Computed values

[DFT (r2SCAN)] NiBa4O5 (space group Immm, orthorhombic): K0 = 88 GPa
[DFT (r2SCAN)] TaTi3C4 (space group I4/mmm, tetragonal): volume per atom = 10.4 Å3/atom
[DFT (r2SCAN)] K2Ti2Si2O (space group I4/mmm): volume per atom = 25.2 Å3/atom
[DFT (r2SCAN)] Nd23Al6Zr5N24 (space group P-3m1) (remark: 4f moments left out): net magnetic moment μ = 0.00 μB/atom
[r2SCAN+U] Ti5GeO12 (space group I-4m2): K0 = 199 GPa
[DFT (r2SCAN)] AlPd4BaSi2 (space group P4/mmm, tetragonal): ΔEf = -0.67 eV per atom
[r2SCAN (on a learned potential's structures, which DFT didn't relax again where its forces were small, with any size correction from that potential's own relaxations)] CaBiZnVO6 (space group Pnma), ion: O, by: vacancy, directions: 1: O vacancy migration barrier along the lowest-energy path = 0.22 eV
[DFT (r2SCAN)] Sn12GdSr2RbO16 (space group P3, trigonal): ΔEf = -1.79 eV per atom